| compound | symmetry | system | theory | remark | result |
|---|---|---|---|---|---|
| BaCu3O4 | Cmmm, #65 | +4.5% uniaxial strain along [001] | DFT-PBEsol | doubtful | frequency of the lowest Γ-point optical mode (negative values denote imaginary frequencies) 93.55 cm⁻¹ |
| AgSnGaF6 | P3, #143 | +3% biaxial strain in the (0001) plane | DFT (r2SCAN) | - | frequency of the lowest Γ-point optical mode (negative values denote imaginary frequencies) 67.64 cm⁻¹; average electronic part of the relative permittivity 2.933; long-wavelength index of refraction (isotropic average) 1.713; double refraction (ne − no) -0.091 |
| hcp Fe | P63/mmc | +1.5% shear strain between [0001] and [1-100] | MEAM (force field) | - | frequency of the lowest Γ-point optical mode (negative values denote imaginary frequencies) 126.7 cm⁻¹ |
| aluminium monoxycarbide | P-4m2, #115 | - | DFT-PBEsol | - | frequency of the lowest Γ-point optical mode (negative values denote imaginary frequencies) 298.3 cm⁻¹ |